Simulation summary

W (tungsten) (Pm-3n), Ga dissolved by DFT-r2SCAN (remark: this method missed its lab check on differences between solutes) → equilibrium activation energy for diffusion by the vacancy mechanism, relative to its most stable site 6.53 eV